First-principles data

Calculations on Sn3CaSe4 in Pm-3m with PET-MAD-S 1.6 (machine-learned potential) yield a Hill-averaged shear modulus GH of 26.96 GPa, an E_VRH of 68.86 GPa, a mixing enthalpy with respect to Fm-3m SnSe and Fm-3m CaSe of 11.22 meV atom⁻¹, a VRH Poisson's ratio of 0.277, a polycrystalline longitudinal sound velocity of 4.009 km/s and an aggregate shear-wave velocity VS of 2.226 km/s.